Computed values

According to PBEsol+DMFT, Hf3Fe (space group Cmcm) (+1% biaxial strain in the (001) plane) has a maximum long-time d-shell magnetic moment in the paramagnetic phase of 0.243 Bohr magnetons, an instantaneous d-shell moment (maximum over sites) of 1.746 Bohr magnetons and an effective mass enhancement of 1.117. According to PBEsol+DMFT, Co3CuAl4 (space group P2/m) has a maximum long-time d-shell magnetic moment in the paramagnetic phase of 0.220 Bohr magnetons, an instantaneous d-shell moment (maximum over sites) of 1.355 Bohr magnetons and an effective mass enhancement of 1.401. According to PBEsol+DMFT, Re2Co3Zn (space group P-3m1) has a maximum long-time d-shell magnetic moment in the paramagnetic phase of 0.770 Bohr magnetons, an instantaneous d-shell moment (maximum over sites) of 1.579 Bohr magnetons and an effective mass enhancement of 1.852. At the PBEsol+DMFT level, NiAgCu6 (space group Pmm2) (+1% biaxial strain in the (010) plane) shows a maximum long-time d-shell magnetic moment in the paramagnetic phase of 0.187 Bohr magnetons, an instantaneous d-shell moment (maximum over sites) of 0.983 Bohr magnetons and an effective mass enhancement of 1.330. According to PBEsol+DMFT, TiPtSe2Te2 (space group P-3m1) has a maximum long-time d-shell magnetic moment in the paramagnetic phase of 0.128 Bohr magnetons, an instantaneous d-shell moment (maximum over sites) of 1.550 Bohr magnetons and an effective mass enhancement of 1.137. According to PBEsol+DMFT, TaNbSn4 (space group I422) has a maximum long-time d-shell magnetic moment in the paramagnetic phase of 0.158 Bohr magnetons, an instantaneous d-shell moment (maximum over sites) of 1.731 Bohr magnetons and an effective mass enhancement of 1.052. At the PBEsol+DMFT level, CuO (space group P42/mmc) shows a maximum long-time d-shell magnetic moment in the paramagnetic phase of 0.832 Bohr magnetons and an instantaneous d-shell moment (maximum over sites) of 0.937 Bohr magnetons. At the PBEsol+DMFT level, NiGaSe2 (space group P-4m2) shows a maximum long-time d-shell magnetic moment in the paramagnetic phase of 0.894 Bohr magnetons and an instantaneous d-shell moment (maximum over sites) of 1.036 Bohr magnetons. According to PBEsol+DMFT, Ta5Mn4Co (space group P4/mmm) has a maximum long-time d-shell magnetic moment in the paramagnetic phase of 0.789 Bohr magnetons, an instantaneous d-shell moment (maximum over sites) of 1.744 Bohr magnetons and an effective mass enhancement of 1.809. At the PBEsol+DMFT level, Mn5Ga2C3 (space group R-3m) (on the lattice of Ti5Ga2C3) shows a maximum long-time d-shell magnetic moment in the paramagnetic phase of 2.160 Bohr magnetons and an instantaneous d-shell moment (maximum over sites) of 2.780 Bohr magnetons. According to PBEsol+DMFT, VMn2Si (space group P4/mmm) (+3% biaxial strain in the (001) plane) has a maximum long-time d-shell magnetic moment in the paramagnetic phase of 0.445 Bohr magnetons, an instantaneous d-shell moment (maximum over sites) of 1.924 Bohr magnetons and an effective mass enhancement of 1.547. According to PBEsol+DMFT, Co2Pt4AuCu (space group P4mm) (+1.5% biaxial strain in the (110) plane) has a maximum long-time d-shell magnetic moment in the paramagnetic phase of 1.503 Bohr magnetons, an instantaneous d-shell moment (maximum over sites) of 1.861 Bohr magnetons and an effective mass enhancement of 2.977. At the PBEsol+DMFT level, Ni8As2P (space group C2/m) shows a maximum long-time d-shell magnetic moment in the paramagnetic phase of 0.067 Bohr magnetons, an instantaneous d-shell moment (maximum over sites) of 0.991 Bohr magnetons and an effective mass enhancement of 1.382. According to PBEsol+DMFT, Mo2SnS2Se4 (space group P3m1) has a maximum long-time d-shell magnetic moment in the paramagnetic phase of 0.042 Bohr magnetons, an instantaneous d-shell moment (maximum over sites) of 1.788 Bohr magnetons and an effective mass enhancement of 1.049. According to PBEsol+DMFT, W2MoO6 (space group P-31m) has a maximum long-time d-shell magnetic moment in the paramagnetic phase of 0.745 Bohr magnetons, an instantaneous d-shell moment (maximum over sites) of 1.836 Bohr magnetons and an effective mass enhancement of 1.526. At the PBEsol+DMFT level, Ti2AuAl (space group I4/mmm) (on the lattice of Hf2AuAl) shows a maximum long-time d-shell magnetic moment in the paramagnetic phase of 0.574 Bohr magnetons, an instantaneous d-shell moment (maximum over sites) of 1.731 Bohr magnetons and an effective mass enhancement of 1.626.